According to r²SCAN+rVV10, against HSE06's band edges, N on the Se site (N_Se) in MgBe₄TeSe₄ (P2₁) has a N acceptor level above the valence band maximum of 0.47 eV and an energy separation between the deepest defect level and the nearest band edge of 0.47 eV.